{"formula": "NbPd6Ga", "sg": "P4/mmm", "xc": "r2SCAN", "reflectivity (450 nm) [%]": 64, "reflectivity (550 nm) [%]": 65, "reflectivity (633 nm) [%]": 59, "reflectivity (650 nm) [%]": 59}
{"formula": "La2PdPt3Ge4", "sg": "P-4m2", "xc": "r2SCAN", "CIE L*": 73, "redness (a*)": 6, "CIELAB b*": 3, "CIELAB chroma": 7}